RPBE predicts that a single Co adatom at a close-packed step of Ag(100) has an E(step foot) − E(terrace) of -0.270 eV.
ωB97M-V//ωB97X-D3(BJ) predicts that the gas-phase InF3 + In(CH3)3 ligand-exchange product complex before dissociation into In(CH3)F2 and In(CH3)2F (calculated as a singlet) (remark: not checked against measurements) has a relative enthalpy at 298 K (vs. separated reactants) of -287.0 kJ mol⁻¹.
ωB97M-V//ωB97X-D3(BJ) predicts that the reaction SiBr4(g) + SiHCl3(g) → SiBr3SiCl3(g) + HBr(g) has a ratio of the Eckart tunneling-corrected to the uncorrected rate constant for the highest TS at 100 °C of 1.9, a ratio of the Eckart tunneling-corrected to the uncorrected rate constant for the highest TS at 200 °C of 1.5, a ratio of the Eckart tunneling-corrected to the uncorrected rate constant for the highest TS at 300 °C of 1.3 and a ratio of the Eckart tunneling-corrected to the uncorrected rate constant for the highest TS at 400 °C of 1.2.
HISS gives Cu_La in A-lanthanum(III) oxide (total spin moment of 1 μB in the +1 charge state and 0 μB in the 0 charge state) (remark: it has rearranged away from the named sites; the same atoms are lower as another defect; the host also self-traps holes; such values missed their lab check) an Eem^vert (h⁺ capture, initial q = 0) of 0.10 eV and an optical ionization energy (vertical) for hole detrapping from charge +1 of 2.48 eV.
r2SCAN gives an In atom (bonded to 6 O; to 5 O without the defect; 3.50 Å from the defect) at interstitial H (charge -1; as a hydroxyl; nearest metals Zn at 2.4 Å, Zn at 2.6 Å, Zn at 2.7 Å, Zn at 2.9 Å and Zn at 3.0 Å) in a-InZnO (In:Zn = 1:5) (remark: not checked against measurements; a learned potential made the glass; it may ionize in a larger cell; metals trap two of the electrons, and in HSE06 such forms are almost never as stable as charge +1; without the cell's charged background, about 0.2 eV higher per unit of positive charge; with the core hole its sign may differ) an initial-state indium 1s core-electron binding energy minus its mean value in the film without defects of -0.29 eV and an initial-state In 1s core-level binding energy shift relative to the same atom in the defect-free structure of -0.36 eV.
RPBE//rev-vdW-DF2 gives cyclo[CH(O)CHCHCHCHCH]* decomposition to C6H6* and adsorbed atomic oxygen on the (100) surface of iridium (remark: not checked against measurements) a ΔE of reaction with adsorbates at infinite separation of -1.25 eV.
r2SCAN predicts that an ordered alloy formed by replacing 1 out of every 16 W atoms with Cr in wolfram (Im-3m) (charge-neutral W15Cr cell with Pm-3m symmetry, uniaxial tensile loading along [100], all other stress components relaxed to zero) (remark: run without spin, though a magnetic state lies lower at the highest stress) has a true stress at 1% tensile strain of 4.19 GPa, a true stress at 2.5% tensile strain of 9.99 GPa, a true stress at 5% tensile strain of 18.6 GPa, a true stress at 7.5% tensile strain of 25.5 GPa, a true stress at 10% tensile strain of 29.6 GPa and a true stress at 12.5% tensile strain of 31.3 GPa.
r2SCAN gives F on C's site next to Ti on Si's site in 4H-SiC (P63mc) (in its lowest form at each charge) (remark: not checked against measurements) an algebraically smallest eigenvalue of Pij, the elastic dipole tensor, in the 0 charge state (positive if the crystal expands) of 1.7 eV, a median of the three elastic dipole tensor eigenvalues for the defect with charge 0 (positive when the crystal tends to expand) of 5.3 eV and a largest principal value of the elastic dipole tensor in charge state 0 (positive for lattice expansion) of 34.7 eV.
DD-PBE0 on HSE06 geometries gives Tc_Si in quartz (silicon dioxide) (P3221) (charge -1, spin 2, about C2 symmetry, nucleus: O with 2 Si at 1.60 to 1.61 Å, 3.98 Å from the atom with the most spin, mean of 2 alike) a ¹⁷O isotropic hyperfine coupling constant of -0.59 MHz, an electron–nuclear dipolar coupling constant T for ¹⁷O (A∥ = A_iso + 2T) of -0.21 MHz, a ¹⁷O nuclear quadrupole coupling e²Qq/h of -5.38 MHz and a spin-up minus spin-down electron count in the atom's Voronoi cell of 0.002 electrons.
r2SCAN molecular dynamics predicts that one impact of a neutral 50 eV Ar atom on hydroxylated monoclinic HfO2(001), with 7.6 bridging OH per nm², after adding 7.6 HF per nm² (incident along the normal, aimed at a point 0.1 Å from the highest Hf atom, on a line that passes 0.70 Å from F at the top and 1.99 Å from H at the top, slab at 0 K) (remark: one trajectory, not a mean) has a maximum depth d_max of Ar below the topmost host atom (negative above it) of 0.25 angstrom, a closest-approach distance r_min of the projectile to any fluorine atom of 1.42 angstrom, a closest-approach distance r_min of the projectile to any hydrogen atom of 1.89 angstrom, a closest-approach distance r_min of the projectile to any hafnium atom of 1.79 angstrom and a closest-approach distance r_min of the projectile to any oxygen atom of 1.83 angstrom.
HSE06 gives interstitial H in amorphous In-Mg-Zn-O with an In:Mg:Zn atomic ratio of 3:1:2 (remark: a learned potential made the glass; not checked against measurements; some of its traps are shallow in r2SCAN, and may ionise in a larger cell) a site-to-site spread (1σ) in the energy of an OH group next to two trapped electrons, referenced to the hydride, for charge state -1 of 0.42 eV.
r2SCAN+rVV10 on rev-vdW-DF2 geometries gives an ordered monolayer of the sulfonic acid C6H6O3S (R-SO3H → RSO3* + ½ H2, R = phenyl) on pristine (110) face of RuAl (3.19 molecules/nm², 2 per cell) (remark: not checked against measurements; r2SCAN+rVV10's magnetism here may be an artefact; a ring has leant over, and binds through its carbons) a reaction energy per molecule relative to the uncoated surface and gas-phase molecules (negative = favorable) of -2.38 eV.
RPBE//r2SCAN+rVV10 predicts that the removal of one surface atom as Ta(g) on cubic TaN(100) from a bare start, with 2.6 N per nm² substituted, each by 2 O (A = 0.77 nm² per surface cell) (remark: not checked against measurements; a rebuilt layer, which a real surface needn't reach; an upper bound; r2SCAN+rVV10's magnetism here may be an artefact; the starting surface has a lower form) has an E_removal (easiest site found, any ligands from the surface) of 8.27 eV.
r2SCAN ΔSCF on r2SCAN+rVV10 geometries predicts that a C atom (bonded to 2 C and 2 Co) of intact adsorbed dicobalt hexacarbonyl tert-butylacetylene on clean (-111)-oriented monoclinic ZrO2 surface (at a coverage of 0.75/nm²) (remark: its lab check passed, but had no case like this; at best metastable, as a reacted form is lower; less sure, as electrons probably drifted into a level that the hole pulls down) has a BE(C 1s) relative to E_vac of the surface prior to adsorption (single-line experimental calibration) of 288.99 eV.
transition-state theory on RPBE//r2SCAN+rVV10 predicts that the reaction O-TiCl3* + H2O → O-TiCl2(OH)* + HCl (co-reactant's ligand exchange; following O-H* + TiCl4 → O-TiCl3* + HCl; the grafted Ti is bonded to one O and two OH of the surface) on hydroxylated α-phase Al2O3(0001) at 15.3 bridging OH per nm² (lateral cell size 1.37 nm²) (remark: r2SCAN+rVV10 missed its lab check on barriers) has a log_10 r for barrier crossing from the gas phase (r in s⁻¹ per unoccupied site, p = 1 Torr, T = 100 °C) of -6.2, a log_10 r for barrier crossing from the gas phase (r in s⁻¹ per unoccupied site, p = 1 Torr, T = 200 °C) of -4.5, a log_10 r for barrier crossing from the gas phase (r in s⁻¹ per unoccupied site, p = 1 Torr, T = 300 °C) of -3.4, a log_10 r for barrier crossing from the gas phase (r in s⁻¹ per unoccupied site, p = 1 Torr, T = 400 °C) of -2.6, a log_10 k(100 °C) for barrier crossing by the adsorbed reactant (k in s⁻¹) of 0.4 and a log_10 k(200 °C) for barrier crossing by the adsorbed reactant (k in s⁻¹) of 2.8.
ωB97X-D3(BJ) predicts that an intermediate of the gas-phase ligand exchange ScCp2Cl + AlCl3 → ScCpCl2 + AlCpCl2 (S = 0, new bonds formed and old bonds not yet broken) has an entropy change from the isolated reactants at 298 K and 1 bar of -180.6 J/(mol K) and a Hirshfeld fragment charge (first reactant) of 0.15 e.